DFT results

When Li₃Y₃Sb₄ (space group No. 220) is calculated with r²SCAN+rVV10, the formation energy is -0.9 eV per atom. When CsBiTe₂ (space group No. 166) is calculated with DFT-PBE, the formation energy is -0.6 eV per atom. When Th₂CoNi (space group No. 38) is calculated with DFT-r2SCAN, the formation energy is -0.3 eV per atom. When CuNiGa4S8 (space group P1) is calculated with DFT-r2SCAN, the formation energy is -0.7 eV per atom. We ran r²SCAN+U on cubic cesium manganese fluoride (space group No. 221) and found that its formation energy is -3.0 eV per atom. When ThMnPO (space group No. 129) is calculated with r²SCAN+rVV10, the formation energy is -2.3 eV per atom. When Ta₅Ni₂OsSe₂ (space group No. 99) is calculated with r²SCAN+rVV10, the formation energy is -0.4 eV per atom. When CsAgZrTe₃ (space group No. 63) is calculated with DFT-PBE, the formation energy is -0.8 eV per atom. We ran DFT-r2SCAN on Y₃CI₃ (space group No. 162) and found that its formation energy is -1.2 eV per atom. We ran r²SCAN+rVV10 on Os₂Sb₃AsTe₂ (space group No. 2) and found that its formation energy is -0.1 eV per atom. When Ca₂SbCl (space group No. 141) is calculated with HSEsol, the formation energy is -1.7 eV per atom. We ran DFT-r2SCAN on Zr₆Ag₅ (space group No. 139) and found that its formation energy is -0.1 eV per atom. We ran DFT-PBE on Gd₄Mg₃Ag₉ (space group No. 221) and found that its formation energy is -0.3 eV per atom. When BaCu2S2 (space group C2/m) is calculated with DFT-r2SCAN, the formation energy is -1.1 eV per atom. When Na₂SiB₃ (space group No. 166) is calculated with DFT-PBE, the formation energy is 0.0 eV per atom. We ran DFT-PBE on MgZrNi₂Sb₂ (space group No. 115) and found that its formation energy is -0.6 eV per atom.